Relaxed structures from a DFT study of N on Ge's site next to Si on Ge's site in Ge (Fd-3m)

They can include metastable forms and reference structures, such as a clean host or a free molecule. Learned potentials proposed many of the starting structures, and made any amorphous part.

A periodic cell (Ge254NSi, charge +1), relaxed in r2SCAN:
256
Lattice="-11.3521 11.3521 11.3521 11.3521 -11.3521 11.3521 11.3521 11.3521 -11.3521" pbc="T T T"
Ge 9.887 12.768 -9.888
Ge 8.439 14.181 -8.439
Ge 9.934 9.934 -7.102
Ge 6.973 12.769 -6.973
Ge 14.188 5.678 -5.676
Ge 5.682 8.504 -5.682
Ge 11.349 8.518 -5.678
Ge 8.515 11.358 -5.688
Si 5.427 13.942 -5.428
Ge 12.759 4.268 -4.257
Ge 4.258 7.096 -4.258
Ge 9.903 7.125 -4.262
Ge 7.042 9.993 -4.296
N 4.327 12.842 -4.327
Ge 9.928 12.77 -4.256
Ge 6.973 15.488 -4.255
Ge 4.256 18.443 -4.256
Ge 5.525 11.543 -3.029
Ge 3.028 14.04 -3.029
Ge 2.829 2.835 -2.829
Ge 8.515 2.838 -2.836
Ge 14.185 2.844 -2.839
Ge 5.672 5.674 -2.84
Ge 11.333 5.696 -2.838
Ge 2.834 8.507 -2.835
Ge 8.467 8.56 -2.835
Ge 4.226 10.01 -1.496
Ge 1.495 12.74 -1.496
Ge 7.042 12.81 -1.479
Ge 4.295 15.556 -1.479
Ge 1.401 1.419 -1.402
Ge 7.105 1.419 -1.407
Ge 12.771 1.42 -1.42
Ge 18.446 1.418 -1.419
Ge 4.253 4.255 -1.418
Ge 9.93 4.261 -1.418
Ge 15.608 4.256 -1.419
Ge 1.412 7.091 -1.413
Ge 7.086 7.103 -1.427
Ge 12.767 7.1 -1.42
Ge 9.925 9.941 -1.427
Ge 1.426 18.44 -1.427
Ge 5.678 8.57 -0.056
Ge 0.055 14.192 -0.056
Ge 2.837 0 0.001
Ge 8.533 0 0.019
Ge 14.193 0.003 0
Ge 19.867 -0.001 0
Ge -0.03 2.836 0.029
Ge 5.675 2.838 0.001
Ge 11.356 2.841 0.003
Ge 17.024 2.835 0.003
Ge 2.833 5.675 0.002
Ge 8.51 5.683 -0.003
Ge 14.189 5.677 0
Ge -0.006 8.509 0.005
Ge 11.345 8.518 -0.003
Ge 2.834 11.349 0.007
Ge 8.467 11.349 -0.046
Ge 5.682 14.197 0.01
Ge 2.835 16.981 -0.046
Ge 0.003 19.859 -0.003
Ge 7.099 -1.42 1.422
Ge 12.779 -1.411 1.426
Ge 18.454 -1.418 1.417
Ge 4.256 1.419 1.42
Ge 9.963 1.424 1.449
Ge 15.608 1.418 1.424
Ge 18.434 4.244 1.439
Ge 1.41 4.255 1.426
Ge 7.092 4.262 1.414
Ge 12.771 4.264 1.417
Ge -1.426 7.089 1.426
Ge 4.25 7.13 1.384
Ge 9.929 7.099 1.415
Ge 1.412 9.927 1.423
Ge 7.086 9.942 1.412
Ge 12.767 9.934 1.415
Ge -1.384 12.765 1.384
Ge 4.258 12.772 1.418
Ge 9.903 12.776 1.389
Ge 1.427 15.601 1.412
Ge -1.416 18.443 1.415
Ge 4.262 18.418 1.389
Ge 1.419 21.281 1.415
Ge 15.606 7.05 1.464
Ge 8.521 -2.835 2.842
Ge 0 -0.001 2.837
Ge 5.675 -0.002 2.837
Ge 17.04 0.006 2.837
Ge 2.836 2.839 2.838
Ge 8.511 2.84 2.838
Ge 14.196 2.85 2.837
Ge -0.015 5.668 2.847
Ge 5.674 5.698 2.816
Ge 11.349 5.68 2.834
Ge -2.847 8.5 2.847
Ge 2.833 8.513 2.839
Ge 8.51 8.517 2.831
Ge -0.002 11.348 2.839
Ge 5.672 11.354 2.84
Ge 11.333 11.352 2.819
Ge -2.816 14.189 2.816
Ge 2.84 14.187 2.84
Ge 0.003 17.024 2.831
Ge 2.837 19.847 2.819
Ge -2.834 19.864 2.834
Ge 14.187 -2.792 2.885
Ge 11.398 -0.003 2.885
Ge 17.018 5.602 2.913
Ge 4.257 -1.43 4.246
Ge 4.255 4.27 4.245
Ge 9.926 4.265 4.25
Ge 12.771 7.097 4.25
Ge -4.245 12.77 4.245
Ge -4.25 18.44 4.25
Ge 7.099 -4.252 4.26
Ge 12.779 -4.249 4.266
Ge 9.94 -1.411 4.266
Ge 15.647 -1.359 4.31
Ge 1.418 1.418 4.258
Ge 7.092 1.42 4.257
Ge 12.831 1.458 4.31
Ge -1.439 4.244 4.27
Ge -4.27 7.076 4.27
Ge 1.41 7.088 4.259
Ge 7.092 7.1 4.252
Ge -1.427 9.924 4.259
Ge 4.253 9.932 4.259
Ge 9.93 9.932 4.253
Ge 1.417 12.768 4.259
Ge 7.095 12.772 4.259
Ge -1.415 15.607 4.252
Ge 4.257 15.609 4.259
Ge 1.418 18.445 4.253
Ge 15.607 4.136 4.379
Ge 8.536 -5.654 5.677
Ge 14.192 -5.678 5.68
Ge 5.675 -2.838 5.677
Ge 11.407 -2.782 5.674
Ge 2.839 -0.005 5.671
Ge 8.511 0.002 5.68
Ge -0.003 2.835 5.68
Ge 5.673 2.843 5.671
Ge 11.342 2.845 5.67
Ge -2.913 5.602 5.685
Ge 2.836 5.676 5.676
Ge 8.511 5.677 5.674
Ge 14.196 5.677 5.664
Ge -5.68 8.512 5.68
Ge -0.03 8.485 5.678
Ge 5.675 8.514 5.677
Ge 11.356 8.511 5.674
Ge 2.829 11.343 5.679
Ge -2.839 11.351 5.676
Ge 8.515 11.35 5.677
Ge -5.671 14.188 5.671
Ge -0.001 14.19 5.677
Ge 5.681 14.196 5.679
Ge -2.838 17.026 5.674
Ge 14.381 0.191 5.826
Ge 7.107 -7.082 7.096
Ge 12.77 -7.097 7.098
Ge 4.256 -4.257 7.096
Ge 9.968 -4.222 7.101
Ge 1.42 -1.419 7.094
Ge 7.093 -1.42 7.098
Ge 12.848 -1.342 7.126
Ge 4.256 1.418 7.097
Ge 9.934 1.42 7.094
Ge 12.831 4.204 7.056
Ge 1.418 4.256 7.096
Ge 7.092 4.257 7.095
Ge -1.465 7.05 7.098
Ge 4.256 7.095 7.095
Ge 9.963 7.065 7.09
Ge -4.259 9.933 7.096
Ge 1.401 9.916 7.095
Ge 7.105 9.922 7.095
Ge -7.097 12.771 7.097
Ge -1.42 12.77 7.095
Ge 4.255 12.77 7.095
Ge -4.257 15.607 7.095
Ge 8.513 -8.514 8.515
Ge 5.676 -5.676 8.515
Ge 11.35 -5.677 8.519
Ge 2.837 -2.838 8.515
Ge 8.512 -2.839 8.519
Ge 0 0.003 8.511
Ge 5.673 -0.009 8.523
Ge 11.345 -0.003 8.517
Ge 2.839 2.844 8.519
Ge 8.511 2.835 8.512
Ge -2.838 2.85 8.508
Ge 11.398 5.629 8.517
Ge -5.664 5.677 8.508
Ge 0 5.677 8.515
Ge 5.675 5.678 8.516
Ge -8.511 8.515 8.511
Ge -2.837 8.514 8.515
Ge 2.837 8.514 8.515
Ge 8.533 8.495 8.514
Ge 5.681 11.347 8.513
Ge -5.671 11.353 8.519
Ge -0.001 11.351 8.515
Ge 9.925 -7.097 9.942
Ge 7.093 -4.264 9.942
Ge 9.928 -1.425 9.939
Ge 1.42 1.42 9.933
Ge 7.093 1.416 9.934
Ge 9.94 4.249 9.925
Ge -1.418 4.264 9.933
Ge 4.257 4.268 9.945
Ge -4.25 7.097 9.933
Ge 1.419 7.1 9.937
Ge 7.099 7.093 9.934
Ge -7.095 9.934 9.933
Ge -1.415 9.934 9.937
Ge 4.258 9.933 9.932
Ge 9.937 9.929 9.932
Ge 4.256 -1.436 9.95
Ge -0.003 2.841 11.348
Ge 8.521 5.672 11.349
Ge -5.674 8.512 11.348
Ge 8.505 -5.684 11.367
Ge 5.674 -2.867 11.381
Ge 2.837 -0.001 11.353
Ge 8.512 -0.004 11.354
Ge 5.675 2.838 11.353
Ge -2.834 5.68 11.354
Ge 2.837 5.696 11.371
Ge 0.003 8.518 11.359
Ge 5.678 8.518 11.355
Ge 7.093 -1.428 12.779
Ge 4.256 1.418 12.772
Ge -4.25 4.265 12.778
Ge 1.418 4.261 12.774
Ge 7.099 4.255 12.766
Ge -1.415 7.099 12.775
Ge 4.262 7.125 12.801
Ge 2.837 -2.838 14.189
Ge 5.676 -0.001 14.19
Ge -2.838 2.84 14.192
Ge 2.836 2.838 14.189
Ge -5.675 5.677 14.192
Ge 0.003 5.683 14.194
Ge 5.677 5.674 14.19
Ge 4.256 -1.419 15.61
Ge 1.407 1.419 15.598
Ge -1.415 4.262 15.612
Ge 4.257 4.255 15.609
Ge 2.833 0.001 17.023
Ge -0.001 2.838 17.029
Ge 1.419 -1.418 18.446
Ge -1.42 1.419 18.448
Ge -0.001 0 19.867

A periodic cell (Ge254NSi, net moment 1 μB), relaxed in r2SCAN:
256
Lattice="-11.3521 11.3521 11.3521 11.3521 -11.3521 11.3521 11.3521 11.3521 -11.3521" pbc="T T T"
Ge 12.769 7.109 -7.101
Ge 9.933 9.992 -7.149
Ge 7.1 12.77 -7.095
Ge 8.512 5.683 -5.678
Ge 14.19 5.684 -5.679
Ge 11.349 8.551 -5.71
Ge 8.513 11.353 -5.677
Ge 5.679 14.189 -5.68
Ge 7.095 4.259 -4.258
Ge 12.77 4.263 -4.258
Ge 9.935 7.117 -4.277
Ge 7.091 9.93 -4.257
Ge 2.837 2.831 -2.824
Ge 14.188 2.84 -2.837
Ge 5.674 5.673 -2.835
Ge 11.35 5.688 -2.847
Ge 17.044 5.657 -2.849
Ge 8.515 8.516 -2.84
Ge 5.669 11.346 -2.838
Ge 2.839 14.193 -2.841
Ge 8.509 14.188 -2.837
Ge 7.094 1.42 -1.418
Ge 12.771 1.419 -1.414
Ge 4.251 4.265 -1.411
Ge 9.935 4.255 -1.423
Ge 15.618 4.254 -1.422
Ge 1.416 7.084 -1.37
Ge 7.097 7.093 -1.422
Ge 12.774 7.095 -1.421
Ge 4.246 9.922 -1.415
Ge 9.936 9.934 -1.42
Ge 7.089 12.768 -1.418
Ge 4.255 15.615 -1.42
Ge 8.512 0.001 0.005
Ge 14.191 0 0.006
Ge 19.869 0.039 -0.015
Ge 2.744 0.098 -0.016
Ge 5.672 2.841 -0.001
Ge 11.351 2.832 0.01
Ge 17.044 2.828 -0.018
Ge 2.855 5.687 0.033
Ge 8.514 5.672 -0.003
Ge 14.195 5.671 -0.005
Ge 0.023 8.536 0.024
Ge 5.681 8.514 -0.002
Ge 11.355 8.514 0
Ge 2.84 11.36 -0.003
Ge 8.517 11.354 0
Ge 5.676 14.197 -0.001
Ge 2.835 17.036 -0.001
Ge 1.403 -1.388 1.405
Ge 7.089 -1.415 1.423
Ge 12.77 -1.423 1.43
Ge 18.459 -1.395 1.413
Ge 4.239 1.43 1.412
Ge 9.934 1.403 1.438
Ge 15.618 1.423 1.417
Ge 1.384 4.262 1.386
Ge 7.097 4.253 1.418
Ge 12.774 4.257 1.42
Ge -1.371 7.084 1.418
Ge 4.276 7.104 1.435
Ge 9.936 7.09 1.414
Ge 7.098 9.932 1.415
Ge 1.433 9.956 1.434
Ge 4.256 12.778 1.414
Ge 1.41 15.615 1.412
Ge -0.018 0.098 2.745
Ge 2.827 -2.816 2.828
Ge 8.509 -2.841 2.845
Ge 19.863 -2.824 2.832
Ge 5.663 0.006 2.831
Ge 17.029 0.002 2.841
Ge -2.826 2.831 2.838
Ge 2.815 2.849 2.817
Ge 8.515 2.837 2.841
Ge 14.196 2.835 2.835
Ge 5.685 5.673 2.844
Ge 11.356 5.678 2.84
Ge 2.844 8.519 2.845
Ge 8.514 8.507 2.831
Ge 5.67 11.348 2.827
Ge -0.005 11.36 2.842
Ge -2.842 14.193 2.841
Ge 2.827 14.192 2.828
Ge -0.003 17.036 2.836
Ge 14.182 -2.844 2.854
Ge 11.349 -0.029 2.87
Ge 0.032 5.687 2.856
Ge 1.41 1.43 4.241
Ge 4.244 4.26 4.246
Ge 15.652 4.257 4.216
Ge -1.417 9.922 4.248
Ge 9.934 9.925 4.247
Ge 7.087 12.765 4.242
Ge 4.242 15.614 4.244
Ge 7.097 -4.259 4.267
Ge 12.758 -4.27 4.278
Ge 18.443 -4.249 4.258
Ge 9.931 -1.467 4.307
Ge 4.253 -1.414 4.255
Ge 15.607 -1.42 4.26
Ge 7.09 1.418 4.254
Ge 12.773 1.415 4.261
Ge -1.413 4.265 4.253
Ge 9.936 4.257 4.259
Ge 1.433 7.104 4.278
Ge 7.101 7.092 4.259
Ge 12.779 7.1 4.257
Ge 4.259 9.937 4.261
Ge 1.413 12.778 4.258
Ge -1.421 15.615 4.256
Ge 8.501 -5.695 5.693
Ge 14.115 -5.688 5.75
Ge 5.674 -2.835 5.675
Ge 17.017 -2.843 5.681
Ge 2.829 0.006 5.665
Ge 8.511 -0.003 5.678
Ge 14.183 -0.011 5.681
Ge -0.003 2.841 5.673
Ge 5.667 2.839 5.669
Ge 11.355 2.838 5.676
Ge -2.837 5.673 5.675
Ge 2.842 5.673 5.686
Ge 8.519 5.678 5.68
Ge 14.217 5.677 5.651
Ge -0.003 8.514 5.682
Ge 5.672 8.505 5.673
Ge 11.357 8.524 5.681
Ge -2.84 11.346 5.67
Ge 2.825 11.348 5.672
Ge 8.492 11.334 5.656
Ge -5.682 14.189 5.681
Ge -0.003 14.197 5.678
Ge 5.649 14.169 5.651
Ge 11.339 -2.922 5.758
Ge 4.266 -4.259 7.098
Ge 15.595 -4.266 7.105
Ge 1.422 -1.415 7.09
Ge 7.094 -1.419 7.096
Ge 12.761 -1.435 7.106
Ge -1.419 1.42 7.095
Ge 4.253 1.418 7.092
Ge 9.932 1.419 7.095
Ge 15.606 1.416 7.093
Ge -4.259 4.259 7.096
Ge 1.416 4.253 7.099
Ge 7.089 4.259 7.091
Ge 12.786 4.261 7.081
Ge -1.424 7.093 7.099
Ge 4.258 7.092 7.103
Ge 9.937 7.1 7.097
Ge -4.259 9.93 7.093
Ge 1.413 9.932 7.1
Ge 7.088 9.921 7.089
Ge -7.096 12.77 7.101
Ge -1.419 12.768 7.091
Ge 4.24 12.765 7.088
Ge 9.898 12.756 7.079
Ge 7.07 15.576 7.071
Ge 12.678 -7.125 7.211
Ge 9.91 -4.375 7.226
Ge 14.171 -2.858 8.522
Ge 2.843 -2.841 8.51
Ge 8.515 -2.837 8.516
Ge 0.003 0 8.513
Ge 5.676 -0.003 8.513
Ge 11.349 -0.002 8.516
Ge 2.84 2.837 8.517
Ge 8.509 2.839 8.511
Ge -5.68 5.683 8.513
Ge -0.005 5.672 8.516
Ge 5.678 5.677 8.521
Ge 11.36 5.679 8.509
Ge -2.841 8.516 8.517
Ge 2.83 8.507 8.516
Ge 8.516 8.519 8.517
Ge 5.654 11.334 8.493
Ge -5.679 11.353 8.514
Ge -0.002 11.354 8.519
Ge -2.839 14.188 8.511
Ge 8.479 14.166 8.48
Ge 11.233 -5.835 8.845
Ge 7.224 -4.375 9.912
Ge 4.305 -1.467 9.932
Ge 9.939 -1.424 9.941
Ge 1.436 1.403 9.936
Ge 7.094 1.419 9.934
Ge 12.768 1.422 9.929
Ge -1.425 4.255 9.937
Ge 4.257 4.257 9.937
Ge 9.927 4.262 9.929
Ge -4.278 7.117 9.936
Ge 1.412 7.09 9.937
Ge 7.095 7.1 9.938
Ge 12.768 7.105 9.933
Ge -1.422 9.934 9.937
Ge 4.246 9.925 9.936
Ge -7.15 9.992 9.935
Ge 9.928 9.953 9.93
Ge 7.077 12.756 9.9
Ge 12.621 -9.759 9.95
N 10.315 -6.826 10.317
Si 11.188 -8.128 11.19
Ge 8.843 -5.835 11.235
Ge 5.756 -2.922 11.34
Ge 11.345 2.84 11.347
Ge 11.345 8.528 11.346
Ge 2.869 -0.029 11.351
Ge 8.515 -0.002 11.35
Ge 0.008 2.832 11.352
Ge 5.675 2.838 11.357
Ge -2.848 5.688 11.352
Ge 2.839 5.678 11.357
Ge 8.507 5.679 11.361
Ge -0.002 8.514 11.357
Ge 5.68 8.524 11.358
Ge -5.711 8.551 11.35
Ge 9.949 -9.759 12.623
Ge 7.209 -7.125 12.68
Ge 4.276 -4.27 12.76
Ge 1.428 -1.423 12.771
Ge 7.104 -1.435 12.763
Ge -1.416 1.42 12.772
Ge 4.259 1.415 12.775
Ge 9.928 1.422 12.77
Ge -4.26 4.263 12.772
Ge 1.419 4.257 12.776
Ge 7.079 4.261 12.787
Ge -7.103 7.109 12.771
Ge -1.422 7.095 12.776
Ge 4.255 7.1 12.781
Ge 9.931 7.105 12.77
Ge 5.748 -5.688 14.117
Ge 8.52 -2.858 14.173
Ge 2.853 -2.844 14.184
Ge 0.005 0 14.192
Ge 5.68 -0.011 14.184
Ge -2.839 2.84 14.19
Ge 2.834 2.835 14.197
Ge -5.68 5.684 14.191
Ge -0.007 5.671 14.196
Ge 5.65 5.677 14.219
Ge 7.103 -4.266 15.597
Ge 4.258 -1.42 15.609
Ge 1.416 1.423 15.62
Ge 7.092 1.416 15.607
Ge -1.424 4.254 15.619
Ge 4.215 4.257 15.654
Ge 5.679 -2.843 17.019
Ge 2.839 0.002 17.03
Ge -0.02 2.828 17.046
Ge 4.256 -4.249 18.445
Ge 1.412 -1.395 18.46
Ge 2.831 -2.824 19.865
Ge -0.016 0.039 19.871

A periodic cell (Ge254NSi, charge -1), relaxed in r2SCAN:
256
Lattice="-11.3521 11.3521 11.3521 11.3521 -11.3521 11.3521 11.3521 11.3521 -11.3521" pbc="T T T"
Ge 8.522 8.534 -8.524
Ge 9.941 9.943 -7.102
Ge 8.509 5.679 -5.678
Ge 5.675 8.513 -5.675
Ge 11.354 8.518 -5.679
Ge 8.52 11.361 -5.691
Ge 5.721 14.189 -5.721
Ge 7.086 4.259 -4.253
Ge 4.252 7.092 -4.254
Ge 9.931 7.097 -4.259
Ge 15.596 7.097 -4.259
Ge 7.097 9.939 -4.268
Ge 4.285 12.77 -4.285
Ge 12.768 9.931 -4.248
Ge 2.853 14.185 -2.854
Ge 5.67 5.675 -2.831
Ge 11.353 5.677 -2.84
Ge 8.511 8.517 -2.84
Ge 14.185 8.515 -2.833
Ge 5.671 11.34 -2.839
Ge 11.346 11.355 -2.835
Ge 8.51 14.188 -2.838
Ge 2.73 2.872 -2.717
Ge 18.486 1.467 -1.454
Ge 7.092 1.422 -1.418
Ge 4.25 4.262 -1.403
Ge 9.932 4.259 -1.422
Ge 15.617 4.256 -1.42
Ge 7.089 7.094 -1.42
Ge 12.772 7.092 -1.413
Ge 4.242 9.912 -1.423
Ge 9.93 9.931 -1.416
Ge 1.426 12.765 -1.426
Ge 7.09 12.762 -1.421
Ge 4.258 15.606 -1.423
Ge 1.416 18.452 -1.418
Ge 1.318 1.56 -1.064
Ge 14.197 0.002 -0.002
Ge 20.001 0.135 -0.026
Ge 5.669 2.829 0.008
Ge 11.356 2.841 -0.006
Ge 17.05 2.842 -0.005
Ge 2.674 5.493 0.017
Ge 8.512 5.676 0.001
Ge 14.195 5.674 0.003
Ge 5.617 8.452 0.003
Ge 11.351 8.513 0.004
Ge 2.833 11.338 -0.001
Ge 8.492 11.331 0.004
Ge 5.674 14.184 0
Ge 2.835 17.025 -0.006
Ge 0.007 19.874 0.008
Ge 2.852 -0.004 0.051
N 0.534 2.415 0.535
Ge -1.065 1.56 1.318
Si 1.288 3.838 1.288
Ge 1.446 -1.444 1.447
Ge 12.776 -1.417 1.418
Ge 18.534 -1.325 1.401
Ge 9.934 1.426 1.412
Ge 15.62 1.429 1.409
Ge 7.09 4.255 1.418
Ge 12.773 4.264 1.427
Ge 4.155 6.99 1.398
Ge 9.93 7.096 1.425
Ge 1.407 9.912 1.408
Ge 7.057 9.895 1.416
Ge -1.427 12.765 1.427
Ge 4.252 12.762 1.417
Ge 9.922 12.76 1.421
Ge 1.409 15.607 1.41
Ge 7.096 15.601 1.419
Ge 4.261 18.436 1.415
Ge -1.419 18.452 1.417
Ge 4.279 1.403 1.457
Ge -2.718 2.872 2.73
Ge 0.016 5.493 2.674
Ge 14.198 -2.835 2.84
Ge 11.353 0.007 2.83
Ge 17.049 0.015 2.824
Ge 2.832 2.831 2.833
Ge 8.516 2.843 2.836
Ge 14.196 2.838 2.837
Ge 5.658 5.667 2.831
Ge 2.821 8.481 2.822
Ge 8.51 8.514 2.844
Ge -0.002 11.338 2.834
Ge 5.669 11.339 2.839
Ge 2.826 14.186 2.826
Ge 8.513 14.185 2.843
Ge -0.007 17.025 2.835
Ge 5.675 17.021 2.833
Ge 0.05 -0.005 2.853
Ge 5.701 -0.011 2.856
Ge 11.355 5.693 2.856
Ge -2.854 14.185 2.853
Ge 2.854 19.84 2.855
Ge 18.45 -4.245 4.249
Ge 9.937 -1.411 4.248
Ge 15.626 -1.412 4.249
Ge 18.525 1.436 4.175
Ge 15.621 4.262 4.247
Ge 1.397 6.99 4.156
Ge 7.083 7.091 4.249
Ge -1.424 9.912 4.243
Ge 4.245 9.91 4.246
Ge 4.242 15.604 4.243
Ge 12.775 -4.256 4.263
Ge 4.266 -1.426 4.266
Ge 1.456 1.403 4.28
Ge 7.108 1.422 4.265
Ge 12.776 1.417 4.257
Ge 4.253 4.248 4.253
Ge -1.404 4.262 4.251
Ge 9.936 4.259 4.26
Ge -4.255 7.092 4.253
Ge 12.769 7.127 4.289
Ge 9.926 9.943 4.269
Ge -4.286 12.77 4.286
Ge 1.416 12.762 4.253
Ge 7.09 12.765 4.261
Ge -1.424 15.606 4.259
Ge 1.414 18.436 4.262
Ge 0.002 8.452 5.618
Ge 8.501 -5.665 5.665
Ge 14.174 -5.686 5.697
Ge 5.68 -2.843 5.68
Ge 11.346 -2.831 5.666
Ge 2.855 -0.011 5.701
Ge 8.521 0.002 5.678
Ge 14.197 -0.008 5.676
Ge 0.007 2.829 5.67
Ge 5.675 2.835 5.675
Ge 11.356 2.837 5.677
Ge -2.831 5.675 5.67
Ge 2.83 5.667 5.658
Ge 8.511 5.679 5.673
Ge 14.196 5.68 5.675
Ge -5.676 8.513 5.675
Ge 5.675 8.512 5.675
Ge 11.351 8.566 5.728
Ge -2.84 11.34 5.671
Ge 2.838 11.339 5.67
Ge 8.521 11.366 5.696
Ge -5.722 14.189 5.722
Ge -0.001 14.184 5.674
Ge 5.659 14.193 5.659
Ge 2.833 17.021 5.675
Ge 12.723 -7.064 7.136
Ge 9.92 -4.244 7.079
Ge 7.093 -1.41 7.094
Ge 12.774 -1.435 7.099
Ge -1.418 1.422 7.092
Ge 4.264 1.422 7.109
Ge 9.941 1.415 7.1
Ge -4.254 4.259 7.087
Ge 1.417 4.255 7.091
Ge 7.094 4.257 7.095
Ge 12.776 4.258 7.094
Ge -1.42 7.094 7.09
Ge 4.248 7.091 7.084
Ge 9.931 7.102 7.097
Ge -4.268 9.939 7.098
Ge 1.416 9.895 7.058
Ge 7.094 9.936 7.095
Ge -1.422 12.762 7.09
Ge 4.261 12.765 7.09
Ge 1.419 15.601 7.097
Ge 7.068 15.622 7.068
Ge 8.518 -8.398 8.519
Ge 5.665 -5.665 8.502
Ge 11.233 -5.7 8.534
Ge 14.169 -2.875 8.532
Ge 8.502 -2.832 8.503
Ge 5.677 0.002 8.522
Ge 11.355 -0.011 8.517
Ge 2.835 2.843 8.517
Ge 8.513 2.834 8.513
Ge -5.679 5.679 8.51
Ge 0 5.676 8.513
Ge 5.673 5.679 8.511
Ge 11.352 5.677 8.513
Ge -8.524 8.534 8.522
Ge -2.841 8.517 8.511
Ge 2.844 8.514 8.51
Ge 8.515 8.519 8.516
Ge 0.003 11.331 8.493
Ge -5.692 11.361 8.521
Ge 5.696 11.366 8.522
Ge -2.839 14.188 8.511
Ge 2.843 14.185 8.514
Ge 12.726 -4.324 9.917
Ge 7.078 -4.244 9.921
Ge 4.247 -1.411 9.938
Ge 9.934 -1.435 9.935
Ge 1.412 1.426 9.935
Ge 7.099 1.415 9.941
Ge -1.423 4.259 9.933
Ge 4.259 4.259 9.936
Ge 9.93 4.256 9.931
Ge -4.26 7.097 9.932
Ge 1.424 7.096 9.931
Ge 7.096 7.102 9.932
Ge -7.103 9.943 9.942
Ge -1.417 9.931 9.93
Ge 4.269 9.943 9.927
Ge 9.936 9.938 9.936
Ge 1.42 12.76 9.923
Ge 10.055 -7.244 10.055
Ge 8.533 -5.7 11.233
Ge 11.347 -2.873 11.347
Ge 5.666 -2.831 11.346
Ge 11.346 2.832 11.346
Ge -2.836 11.355 11.347
Ge 2.829 0.007 11.354
Ge 8.516 -0.011 11.356
Ge -0.007 2.841 11.356
Ge 5.677 2.837 11.357
Ge -2.841 5.677 11.354
Ge 2.855 5.693 11.356
Ge 8.512 5.677 11.353
Ge -5.679 8.518 11.355
Ge 0.004 8.513 11.352
Ge 5.727 8.566 11.352
Ge 7.135 -7.064 12.724
Ge 9.916 -4.324 12.726
Ge 4.262 -4.256 12.775
Ge 1.417 -1.417 12.777
Ge 7.098 -1.435 12.775
Ge 4.257 1.417 12.777
Ge 1.427 4.264 12.774
Ge 7.093 4.258 12.777
Ge -1.414 7.092 12.772
Ge 4.289 7.127 12.769
Ge -4.248 9.931 12.768
Ge 5.697 -5.686 14.175
Ge 8.532 -2.875 14.17
Ge 2.839 -2.835 14.199
Ge -0.002 0.002 14.198
Ge 5.676 -0.007 14.197
Ge 2.837 2.838 14.197
Ge 0.002 5.674 14.196
Ge 5.675 5.68 14.196
Ge -2.833 8.515 14.186
Ge 4.248 -1.412 15.626
Ge 1.408 1.429 15.621
Ge -1.421 4.256 15.618
Ge 4.246 4.262 15.622
Ge -4.26 7.097 15.597
Ge 2.824 0.015 17.05
Ge -0.005 2.842 17.051
Ge 4.249 -4.245 18.451
Ge 1.4 -1.325 18.535
Ge 4.174 1.436 18.526
Ge -1.455 1.467 18.487
Ge -0.027 0.135 20.002
